At the DFT (LDA) level, the (110) surface plane of NiCuAl2 in Fm-3m (6.2 Å film) shows a work function of 4.96 eV.

At the DFT-HSE06 level, a P substitutional on As in CuGeAsS in R3m (6.25% P) shows a density of states within about 0.4 eV of the Fermi level of 0.022 states/eV per atom.